r2SCAN meta-GGA gives substitutional Al at the SiO₂/Si(110) interface, Si site, graded interface model (0.8 × 10¹⁴ atoms per square centimeter) (remark: a nearly equal site gives another shift; includes band bending; an idealized interface; this method failed its lab check) a potential step from the dopant (rise of SiO2's bands against Si's) of 0.31 eV. HSE06 hybrid DFT gives antimony impurity on the Si site at the Si(001)/SiO₂ interface, structural model including a dimer (1.69 × 10¹⁴ atoms per square centimeter) (remark: a nearly equal site gives another shift; includes band bending; an idealized interface; this method failed its lab check) a potential step from the dopant (rise of SiO2's bands against Si's) of -0.62 eV. HSE06 hybrid DFT predicts that the GeO₂/Ge(111) interface containing F interstitials (1.79 × 10¹⁴ atoms per square centimeter) (remark: another sort of site lies lower; a nearly equal site gives another shift; includes band bending; an idealized interface; this method failed its lab check) has a potential step from the dopant (rise of GeO2's bands against Ge's) of 0.47 eV. HSE06 hybrid DFT predicts that Ga substituting for Si at the SiO₂/4H-SiC(0001) interface (1.74 × 10¹⁴ atoms per square centimeter) (remark: includes band bending; an idealized interface; this method failed its lab check) has a potential step from the dopant (rise of SiO2's bands against SiC's) of 0.09 eV. r2SCAN meta-GGA gives Cl as an interstitial at the interface of SiO2 on Si(111), abrupt model (1.95×10¹⁴ per cm²) (remark: another sort of site lies lower; includes band bending; a lone dopant may differ; an idealized interface; this method failed its lab check) a potential step from the dopant (rise of SiO2's bands against Si's) of 0.22 eV. r2SCAN meta-GGA gives substitutional In at the SiO₂/Si(001) interface, Si site, graded interface model (1.69 × 10¹⁴ atoms per square centimeter) (remark: includes band bending; a lone dopant may differ; an idealized interface; this method failed its lab check) a potential step from the dopant (rise of SiO2's bands against Si's) of 0.46 eV. HSE06 hybrid DFT predicts that As substituting for Ge at the interface between GeO₂ and the Ge(111) substrate (1.79 × 10¹⁴ atoms per square centimeter) (remark: a nearly equal site gives another shift; includes band bending; an idealized interface; this method failed its lab check) has a potential step from the dopant (rise of GeO2's bands against Ge's) of -0.62 eV. r2SCAN meta-GGA gives B_Si at the rough SiO₂/Si(001) interface (0.42 × 10¹⁴ atoms per square centimeter) (remark: a nearly equal site gives another shift; includes band bending; an idealized interface; this method failed its lab check) a potential step from the dopant (rise of SiO2's bands against Si's) of 0.46 eV. HSE06 hybrid DFT predicts that substitutional P at the SiO₂/Si(111) interface, Si site, graded interface model (1.95 × 10¹⁴ atoms per square centimeter) (remark: a nearly equal site gives another shift; includes band bending; an idealized interface; this method failed its lab check) has a potential step from the dopant (rise of SiO2's bands against Si's) of -0.70 eV. r2SCAN meta-GGA gives substitutional Ga at the SiO₂/Si(110) interface, Si site, graded interface model (0.8 × 10¹⁴ atoms per square centimeter) (remark: includes band bending; an idealized interface; this method failed its lab check) a potential step from the dopant (rise of SiO2's bands against Si's) of 0.21 eV. r2SCAN meta-GGA gives Ga substituting for Si at the interface between CaF₂ and the Si(111) substrate (1.95 × 10¹⁴ atoms per square centimeter) (remark: a nearly equal site gives another shift; includes band bending; an idealized interface; this method failed its lab check) a potential step from the dopant (rise of CaF2's bands against Si's) of 0.45 eV. r2SCAN meta-GGA gives interfacial Bi occupying Ge or Si lattice sites in the SiO₂/Si₀.₇₅Ge₀.₂₅(001) heterostructure (1.66 × 10¹⁴ atoms per square centimeter) (remark: includes band bending; an idealized interface; this method failed its lab check) a potential step from the dopant (rise of SiO2's bands against Si0.75Ge0.25's) of -0.35 eV.